Simulation summary

Within transition-state theory on r²SCAN+rVV10 (no better than guessing on published processes), the initial uptake of MoCl5 after the inhibitor acetylacetone (enol) (100 Pa; a full layer wherever it stays) on bare Cu(111) versus amorphous SiO2 with 4.1 OH per nm² (precursor at 10 Pa) (remark: this method missed its lab check on sticking probabilities; first steps on ideal surfaces, not a film's selectivity; one patch of a glass that a learned potential made; the slab has a lower form; this approach missed its lab check on selectivity; uptake on Cu(111) may be too high; uptake on SiO2 may be too low) is found to have a log10 of the uptake rate on Cu(111) over that on SiO2 (250 °C) of 1.0, a log10 of the uptake rate on Cu(111) over that on SiO2 (400 °C) of 1.8 and a log10 of the uptake rate on Cu(111) over that on SiO2 (550 °C) of 2.2.